DFT results

When tetragonal TiHf3O8 [I-42m] is calculated with DFT-r2SCAN (remark: signs depend on the cell's orientation), the r41^el is 0.24 pm/V and the r63^el is 0.21 pm/V.

We ran DFT-r2SCAN on hexagonal KCdCO3F [P-6c2] (remark: signs depend on the cell's orientation) and found that its r22^el is -1.63 pm/V.

When rhombohedral NbInMg2O6 [R3] is calculated with DFT-r2SCAN (remark: signs depend on the cell's orientation), the r33^el is 1.46 pm/V, the r51^el is 0.31 pm/V, the r22^el is -0.31 pm/V, the r11^el is -0.20 pm/V, the r13^el is 0.30 pm/V and the r41^el is 0.00 pm/V.

When tetragonal AlInAg2Se4 [I-4] is calculated with r²SCAN and r²SCAN+rVV10 (remark: signs depend on the cell's orientation), the r41^el is -2.27 pm/V, the r63^el is -2.22 pm/V, the r51^el is 1.61 pm/V and the r13^el is 1.58 pm/V.

We ran r²SCAN and r²SCAN+rVV10 on tetragonal AgDyTe2 [P-421m] (remark: signs depend on the cell's orientation) and found that its r41^el is 0.13 pm/V and its r63^el is 0.12 pm/V.

We ran DFT-r2SCAN on tetragonal HfCu4Se4 [I-42m] (remark: signs depend on the cell's orientation) and found that its r63^el is 2.84 pm/V and its r41^el is 2.82 pm/V.

When rhombohedral Al2BaSb2O7 [R32] is calculated with DFT-r2SCAN (remark: signs depend on the cell's orientation), the r11^el is 0.83 pm/V and the r41^el is 0.00 pm/V.

We ran DFT-r2SCAN on monoclinic AlNdBa2O5 [P21] (remark: signs depend on the cell's orientation) and found that its r22^el is 0.70 pm/V, its r61^el is -0.38 pm/V, its r12^el is -0.38 pm/V, its r43^el is -0.32 pm/V, its r32^el is -0.33 pm/V and its r52^el is -0.13 pm/V.

We ran r²SCAN and r²SCAN+rVV10 on BaAu2SnSe3S [P1] (remark: signs depend on the cell's orientation) and found that its r11^el is -2.47 pm/V, its r13^el is -1.32 pm/V, its r22^el is -1.82 pm/V, its r43^el is 1.02 pm/V, its r32^el is 1.03 pm/V and its r31^el is 0.61 pm/V.

We ran r²SCAN and r²SCAN+rVV10 on Mo2Te3Se [P3m1] (remark: signs depend on the cell's orientation) and found that its r33^el is 2.36 pm/V, its r51^el is 0.12 pm/V, its r13^el is 0.05 pm/V and its r22^el is 0.08 pm/V.

When hexagonal ZnSrOTe [P63mc] is calculated with DFT-r2SCAN (remark: signs depend on the cell's orientation), the r33^el is 1.38 pm/V, the r51^el is 0.32 pm/V and the r13^el is 0.25 pm/V.

We ran DFT-r2SCAN on trigonal ZnSrO2 [P3121] (remark: signs depend on the cell's orientation) and found that its r11^el is -0.94 pm/V and its r41^el is 0.00 pm/V.

When orthorhombic Au2O7Se2 [Pba2] is calculated with r²SCAN and r²SCAN+rVV10 (remark: signs depend on the cell's orientation), the r33^el is -0.41 pm/V, the r42^el is -0.70 pm/V, the r23^el is -0.43 pm/V, the r51^el is -0.64 pm/V and the r13^el is -0.41 pm/V.

We ran r²SCAN and r²SCAN+rVV10 on tetragonal VCuAg2Te4 [P-42m] (remark: signs depend on the cell's orientation) and found that its r41^el is -0.41 pm/V and its r63^el is -0.46 pm/V.

When tetragonal La2CaS4 [I-42d] is calculated with DFT-r2SCAN (remark: signs depend on the cell's orientation), the r41^el is -0.47 pm/V and the r63^el is -0.47 pm/V.

When orthorhombic AlScSr2O5 [Ima2] is calculated with DFT-r2SCAN (remark: signs depend on the cell's orientation), the r33^el is -0.19 pm/V, the r13^el is 0.13 pm/V, the r42^el is 0.13 pm/V, the r51^el is 0.13 pm/V and the r23^el is 0.12 pm/V.

We ran r²SCAN and r²SCAN+rVV10 on boehmite (AlO2H) [Cmc21] (remark: signs depend on the cell's orientation) and found that its r42^el is -0.46 pm/V, its r23^el is -0.47 pm/V, its r33^el is -0.28 pm/V, its r13^el is 0.06 pm/V and its r51^el is 0.05 pm/V.

We ran DFT-r2SCAN on Ca5(BO3)3F [Cm] (remark: signs depend on the cell's orientation) and found that its r13^el is 0.37 pm/V, its r11^el is 0.18 pm/V, its r33^el is 0.01 pm/V, its r51^el is 0.38 pm/V, its r31^el is 0.06 pm/V and its r42^el is -0.31 pm/V.

We ran DFT-r2SCAN on orthorhombic AlSrON [Pca21] (remark: signs depend on the cell's orientation) and found that its r33^el is -0.99 pm/V, its r42^el is 0.36 pm/V, its r23^el is 0.35 pm/V, its r51^el is 0.23 pm/V and its r13^el is 0.23 pm/V.

When tetragonal InAgGeS4 [I-4] is calculated with r²SCAN and r²SCAN+rVV10 (remark: signs depend on the cell's orientation), the r41^el is 2.11 pm/V, the r63^el is 2.11 pm/V, the r51^el is -2.14 pm/V and the r13^el is -2.14 pm/V.

We ran r²SCAN and r²SCAN+rVV10 on Cs3BiO3 [P213] (remark: signs depend on the cell's orientation) and found that its r41^el is 0.07 pm/V.

When ScGeSbO6 [P42nm] is calculated with DFT-r2SCAN (remark: signs depend on the cell's orientation), the r33^el is 0.13 pm/V, the r13^el is -0.14 pm/V and the r51^el is -0.13 pm/V.

We ran DFT-r2SCAN on hexagonal GaBaAsO [P63mc] (remark: signs depend on the cell's orientation) and found that its r33^el is 0.20 pm/V, its r51^el is 0.13 pm/V and its r13^el is 0.07 pm/V.

When monoclinic Mo2ZnO7 [P21] is calculated with DFT-r2SCAN (remark: signs depend on the cell's orientation), the r22^el is -1.06 pm/V, the r52^el is 0.26 pm/V, the r12^el is -0.03 pm/V, the r61^el is -0.02 pm/V, the r32^el is 0.19 pm/V and the r43^el is 0.22 pm/V.